1. C18H22As2O4 (space group P-1): LDA (remark: doubtful) hole effective mass (harmonic mean over directions) 3.498 m_e
2. hexagonal NiSe (space group P63/mmc): r²SCAN stiffness matrix element C13 91.81 GPa, stiffness matrix element C33 172.2 GPa, stiffness matrix element C44 17.10 GPa, Voigt-Reuss-Hill Poisson ratio ν_VRH 0.410, longitudinal wave velocity of the polycrystalline aggregate 4.575 km/s, aggregate shear-wave velocity VS 1.787 km/s
3. NbMo3SSe7 (space group P3m1), (0001) in-plane biaxial strain of +1.6%, no out-of-plane cell relaxation: rVV10 computed energy gap 0.00 eV
4. 21R-silicon carbide (space group R3m), external pressure of 2 GPa: GFN1-xTB (tight binding) average electron effective mass 0.58 m_e [measured: SiC (phase not stated) at ambient pressure: electron mass 0.6 m_e (mean value)]
5. MgHgCdS3 (space group P3m1): GGA-PBEsol (remark: doubtful) one-third of the trace of the high-frequency dielectric tensor 6.873, polarization-averaged long-wavelength refractive index 2.622
6. ordered Na0.75Li0.25O (space group Amm2): HSE06 E_form -1.11 eV atom⁻¹
7. barium vanadium sulfide (space group Pm-3m), external pressure of 6 GPa: LDA (remark: doubtful) net magnetic moment μ 0.06 Bohr magnetons per atom
8. Nb2MoWS6Se2 (space group P1), under biaxial strain of -2% in the (001) plane: r2SCAN+D3(BJ) cell length a 6.281 Å, unit-cell parameter b 6.451 Å, lattice constant c 6.582 Å, density 6.099 g/cm^3, mean NN distance 2.431 Å, d_min(Nb–first shell) 2.429 Å